{"formula": "GeO2 with Al impurities at 10^17.5 cm⁻³, grown at 475 °C under conditions corresponding to 1 on a scale from anion-poor (0) to anion-rich (1)", "xc": "VASP (PBEsol with hybrid band edges)", "Fermi energy at 300 K [eV]": 0.636, "acceptor energy level [eV]": 0.313, "base-10 logarithm of the compensating charge per cubic centimeter": 17.2, "supersaturation in energy terms [eV]": 0.262}
{"formula": "Si(CH2)–Si dimer bearing H2N on the left and CH3 on the right (+1.5% applied strain)", "xc": "GGA-PBE", "strain and crowding energy E_strain+crowding [eV per dimer]": 1.26, "ionization energy [eV]": 3.52}
{"formula": "CaRhSi", "sg": "P4/nmm", "xc": "r²SCAN", "magnetization M [μB per atom]": 0.00}
{"formula": "SnS with Li impurities at 10^20.22 cm⁻³, grown at 700 °C under conditions corresponding to 1 on a scale from anion-poor (0) to anion-rich (1)", "xc": "HSE (33% exact exchange) defect energies in mass action", "log10 of the hole concentration in cm⁻³": 20.23, "base-10 logarithm of the compensating charge per cubic centimeter": 17.27}
{"formula": "Ba2BiSbO6", "sg": "Fm-3m", "case": "element: O, temperature: 1200, vacancies: 2", "xc": "PET-MAD, by classical dynamics", "remark": "an upper limit", "log₁₀ D*(O) (value or upper bound, 1200 K, 2% O vacancies, uMLIP MD) [cm²/s]": -6.64, "log10 partial ionic conductivity of oxygen at 1200 K with 2% of O sites unoccupied (MD with a universal ML force field, value or upper bound) [S/cm]": -1.77}
{"formula": "LaCuAs2 (102) surface", "sg": "P4/nmm", "xc": "learned potential, on a structure that it relaxed and DFT didn't", "adsorption energy of atomic hydrogen with the structure optimized and evaluated by a machine-learning potential [eV]": -0.04, "MLIP adsorption energy of CH3 (MLIP-relaxed structure) [eV]": 0.54, "MLP-predicted Ead of H minus that of CH3 on the MLP-relaxed structure [eV]": -0.58}
{"formula": "SrTh3Au2 (001) surface", "sg": "P4/mmm", "case": "alternative slab cut", "xc": "r²SCAN", "surface energy [J m-2]": 0.99}
{"formula": "Sc2Ir2B8H", "sg": "Pm", "case": "nonmagnetic calculation", "xc": "r²SCAN", "volume per atom [Å3/atom]": 9.0}
{"formula": "LaCu4Al", "sg": "Cmmm", "xc": "BEEF-vdW", "magnetization M [μB per atom]": 0.00}
{"formula": "PdAuSn2", "sg": "P-3m1", "case": "(10-10) surface", "xc": "RPBE", "remark": "on (10−10), nearest to Pd", "RPBE dissociative adsorption energy of CH4 (adjacent fragments) [eV]": 2.12}
{"formula": "PaNiSb2", "sg": "P4/nmm", "xc": "r²SCAN", "volume per atom [Å3/atom]": 21.7}
{"formula": "Rb2Pd2Pt (0001) surface", "sg": "P-3m1", "xc": "r²SCAN", "work function φ [eV]": 2.11}